Calculations on Ru(CH3C(CH2)CH3)Cl3* → RuCl3* + CH3C(CH2)CH3* on the Al-terminated RuAl(100) surface with harmonic transition-state theory on optB88-vdW//rev-vdW-DF2 (remark: the same calculation in rev-vdW-DF2 missed its lab check on barriers; only an estimate, as no saddle converged) yield a lg(k_fwd/s⁻¹) at 200 °C of 3.3, a lg(k_fwd/s⁻¹) at 300 °C of 5.5 and a lg(k_fwd/s⁻¹) at 400 °C of 7.0.